With r2SCAN meta-GGA, we obtain for TiNi2Pt in Cmcm, orthorhombic a states at Fermi level with spin-orbit coupling of 0.23 per eV per atom and a cohesive energy with spin-orbit coupling of 5.39 eV/atom. With r2SCAN meta-GGA, we obtain for CaY4Au5 in P4/mmm a formation energy of -0.90 eV/atom.